Calculated properties

According to transition-state theory on RPBE//r²SCAN+rVV10, the etch step (*NH)3SiF + CH3F(g) → (*NH)2SiF2 + *NH(CH3) (CH3F breaking the Si-N back bond; NH in place of three of the site's O neighbours) on silanol-terminated alpha-cristobalite SiO2 (101) surface, 4.9 OH nm⁻², all single silanols (1.63 nm² surface cell) (remark: r2SCAN+rVV10 missed its lab check on barriers) has a log10(rate/s⁻¹) per free site, from the gas at 1 Torr and 25 °C of -47.3, a log10(rate/s⁻¹) per free site, from the gas at 1 Torr and 250 °C of -26.4 and a log10(rate/s⁻¹) per free site, from the gas at 1 Torr and 600 °C of -15.0. According to r²SCAN+rVV10, N2/fluorinated w-ZnO(10-10) (11.9 F nm⁻²) (undissociated, 0.75 molecules/nm²) (remark: the surface is metastable, as it has a lower form) has a shortest nonbonded distance from N of the adsorbed species to Zn of the substrate surface of 2.84 Å and a largest N-N bond length change, adsorbed minus free molecule of 0.000 Å. At the transition-state theory on r²SCAN+rVV10 level, the reaction Ta(NMe2)5 → Ta(NMe2)4* + NMe2* (Ta(NMe2)5 = pentakis(dimethylamido)tantalum) at a full inhibitor layer of acetylacetone (enol) (bound by Hacac → C5H7O2* + ½ H2; 2.5 per nm²), less one molecule per cell, on bare Ru(0001) (1.57 nm² cell, gas at 10 Pa) (remark: not checked against measurements; with estimated vibrations) shows a log10 of the pre-exponential factor for the reaction from the adsorbed state in s⁻¹ at 250 °C of 9.0 and a log10 of the rate constant from the adsorbed state in s⁻¹ at 250 °C of -16.5. According to harmonic transition-state theory on r²SCAN+rVV10//rev-vdW-DF2, the TiSi(210) surface reaction SiHCl* → SiH* + Cl* (Si-terminated slab, cell edges b < c < a) (remark: the same calculation in rev-vdW-DF2 missed its lab check on barriers) has a 200 °C forward rate constant, log10(k/s⁻¹) of 11.2, a 300 °C forward rate constant, log10(k/s⁻¹) of 11.4, a 400 °C forward rate constant, log10(k/s⁻¹) of 11.6 and a base-10 logarithm of the per-site reverse rate constant in s⁻¹ at 300 °C and unit coverages of 11.4. According to ωB97M-V//ωB97X-D3(BJ), the gas-phase dissociative electron attachment e⁻ + CNMe → CH2NC⁻ + H (parent molecule: methyl isocyanide) (remark: not checked against measurements) has a 0 K thermochemical threshold energy of 2.97 eV. According to rev-vdW-DF2, the reaction H2* → 2 H* on Al/Sc-terminated Al3Sc(111) precovered with 13.8 N per nm² (surface cell area 1.16 nm²) (remark: this method missed its lab check on clean surfaces' barriers; the surface itself rearranges; the layer rearranges into a lower form than its reference; counts from the reactant's rearranged layer; the layer is metastable) has an activation barrier relative to the adsorbed reactant of 0.73 eV and a reverse reaction barrier with respect to separately adsorbed products of 2.23 eV. At the r²SCAN+rVV10 level, the etch step (*O)2(*SiH)SiH + HCl(g) → (*O)(*SiH)SiHCl + *OH (HCl breaking the Si-O back bond; O inserted in two of its back bonds) on Si(100)-(2×1), with one H on each dimer atom (1.18 nm² cell) shows a r(Si–Cl) (newly formed bond, product) of 2.08 Å and a r(O–H) (newly formed bond, product) of 0.97 Å. According to transition-state theory on HSE06-D3(BJ)//r²SCAN+rVV10, the reaction O-[C10H23Si]* + MoCl5 → O-MoCl4* + [C10H23Si]Cl at a full inhibitor layer of (dimethylamino)dimethyl(octyl)silane (bound by SiMe2(nOct)(NMe2) + H* → SiC10H23* + C2H7N; 2.7 per nm²), less one molecule per cell, on amorphous Al2O3 with 7.2 OH per nm² (1.11 nm² cell, gas at 10 Pa) (remark: not checked against measurements; an unconfirmed saddle; energies may be too low, as the slab itself rearranged; one patch of a glass that a learned potential made; the slab has a lower form; with estimated vibrations) has a log10 of the rate constant from the adsorbed state in s⁻¹ at 400 °C of 3.5. At the CCSD(T)//PBE0-D3(BJ) level, the gas-phase reaction MoOF3 → MoOF2 + F shows a BDE_298 of 440.4 kJ mol⁻¹. At the DFT-r2SCAN level, an O vacancy occupied by two H in amorphous In-Ga-Zn oxide with In:Ga:Zn = 2:3:1 (avg. over sites) (remark: a learned potential made the glass; not checked against measurements) shows a metal-to-oxygen transfer barrier for one of two metal-bound H (lowest single hop, giving M–H and OH, charge state 0) of 1.39 eV. At the DFT-r2SCAN level, an O atom (bonded to 2 Ga and 2 Zn; 3.12 Å from the defect) at an O vacancy (charge 0; the missing O was bonded to 4 Zn; nearest metals Zn at 1.6 Å, Zn at 1.7 Å, Zn at 1.7 Å, Zn at 1.9 Å and Zn at 3.7 Å) in amorphous Ga-Zn mixed oxide with a molar Ga-to-Zn ratio of 1:5 (remark: such values missed their lab check; a learned potential made the glass) shows a C_Q (e²qQ/h) of ¹⁷O of 2.32 MHz and a quadrupolar asymmetry of 0.62. At the PBEsol ΔSCF on r²SCAN+rVV10 geometries level, a surface W atom (bonded to 10 W, and to O and C of the adsorbate; level with the adsorbate-free surface's top heavy atom; one of 3 alike) beside intact adsorbed Mo(CO)6 on clean W(110) surface (coverage = 0.88/nm2) (remark: its lab check passed, but had no case like this; at best metastable, as a reacted form is lower) shows a W 4f7/2 core-level binding energy (CLBE, Fermi-level reference, aligned to one measured peak) of 31.35 eV and a W 4f7/2 chemical shift referenced to the substrate's own W 4f7/2 line of -0.04 eV. According to HISS, interstitial H in amorphous Ga2O3 (180-atom sample no. 1) (remark: a learned potential made the glass; not checked against measurements) has a depth of the (+1/-1) level below the conduction band edge with each charge state at its most stable site and only the hydride counted at -1 of 0.12 eV and a defect level +1/-1 below E_C (positive = below the CBM), with each charge state at its minimum-energy site of 0.19 eV. At the RPBE//rev-vdW-DF2 level, the surface reaction SiH2OCH(CH2N(CH3)2)(CH3)(ads) → dmap(ads) + SiH2(ads) on Ni(111) (dmap: 1-dimethylamino-2-propoxide) (remark: not checked against measurements) shows a reaction energy at infinite separation of the adsorbed species of 0.40 eV. At the r²SCAN+rVV10//rev-vdW-DF2 level, the reaction CCF2* → CCF* + F* on Ir(111) (remark: the same calculation in rev-vdW-DF2 missed its lab check) shows an activation barrier relative to the adsorbed reactant of 0.89 eV. At the rev-vdW-DF2 level, interstitial hydrogen just below the molybdenum (110) surface (least strongly bound atom of the H adlayer (14.3 nm⁻², 8 per cell), lowest-energy site at a depth of 2.15 to 4.3 Å, other adatoms remaining on the surface) (remark: this method missed its lab check on pure metals) shows an energy relative to the H adatom of 1.23 eV. At the DFT (LDA) level, zinc blende Al0.75Sc0.25N doped with Hf on 6.25% of cation sites, charge-compensated by cation vacancies on 2.08% of cation sites (fully relaxed, single Al32Sc12Hf3N48 SQS) (remark: not checked against measurements) shows a ΔE relative to wurtzite of 134.2 meV per formula unit. At the DFT-r2SCAN level, the Ga interstitial in TiSi2 in Fddd (remark: not checked against measurements; it pushes an atom of Si off its site) shows a solution energy of Ga relative to bulk Ga of 2.71 eV. At the optB88-vdW//rev-vdW-DF2 level, the reaction 2 Ru(Me-amd)2(CO)2(g) + 4 SiHCl3(g) → Ru2Si3(s) + SiCl4(g) + 4 CH3NCCH2(g) + 4 HCN(g) + 4 CO(g) + 4 H2(g) + 8 HCl(g) (Me-amd: N,N'-dimethylacetamidinate) (remark: this method missed its lab check, putting depositions too far uphill) shows a reaction energy without zero-point or thermal corrections of 21.27 eV, a thermodynamic driving force as ΔG of reaction at 200 °C, each gas at 1 bar of 6.15 eV, a thermodynamic driving force as ΔG of reaction at 300 °C, each gas at 1 bar of 3.46 eV and a thermodynamic driving force as ΔG of reaction at 400 °C, each gas at 1 bar of 0.78 eV. According to r²SCAN on PBEsol geometries, randomly distributed substitutional Pd on Si sites in Pd2Si in P-62m (Si-site fraction 37%, overall site fraction 12.2/100) (remark: the lattice partly rebuilt itself on relaxing; a cell changed shape, which a film might not allow) has an approximate relative contribution of silicon to the PDOS at E_F of 6 % and an approximate relative contribution of palladium to the PDOS at E_F of 94 %. According to DFT-HSE06, interstitial C near the interface of SiO2 on 4H-SiC(1-100) (0.9 Å into the 4H-SiC from interface 1, bonded to 3 C at charge +2, bonded to 3 C + 1 Si at charge -4, Fermi level at the VBM of 4H-SiC, against graphite) (remark: one site in one model; includes a wider rearrangement of the stack; not checked against measurements) has a formation energy (q = +2) of 1.28 eV. According to DFT-HSE06, Pca21 Sr:HfO2 (6.25% Sr on the cation sublattice, 3.12% compensating V_O on the O sublattice, dopants filling adjacent (001) cation planes in sequence) (0 GPa, relaxed Hf30Sr2O62 supercell, single domain, 1-axis on the long axis, 3-axis on the polarization vector as defined from cubic fluorite) (remark: not checked against measurements) has an elastic stiffness constant C11 of 354 GPa, an elastic stiffness constant C22 of 370 GPa, an elastic stiffness constant C33 of 385 GPa, an elastic stiffness constant C23 of 122 GPa, an elastic stiffness constant C13 of 107 GPa and an elastic stiffness constant C12 of 134 GPa. At the LAK on r²SCAN geometries level, an In atom (neighbours O at 2.03, 2.11, 2.21, 2.24 and 2.27 Å; nearest metal Ga at 2.91 Å; 4.86 Å from the defect) at an O vacancy (charge +1; the missing O was bonded to 1 In, 1 Ga and 1 Zn; nearest metals In at 2.3 Å, Zn at 2.3 Å, Ga at 2.6 Å, Zn at 3.2 Å and Zn at 3.4 Å) in low-density amorphous structure of InGaZnO4 at 5.53 grams per cubic centimetre (remark: a learned potential made the glass; it may ionize in a larger cell) shows a s-orbital spin population in the atom's PAW sphere of 0.003 electrons, an atomic p spin population (PAW sphere) of 0.001 electrons and a l = 2 spin population in the atom's PAW augmentation sphere of 0.000 electrons. According to rev-vdW-DF2, cyclo[CH2CHCHCHCHCH]* on Si-terminated hexagonal MoSi2(10-11) has a shortest C-Si distance (adsorbate C, surface Si) of 1.96 Å and a maximum C–C bond distance in the adsorbate of 1.55 Å.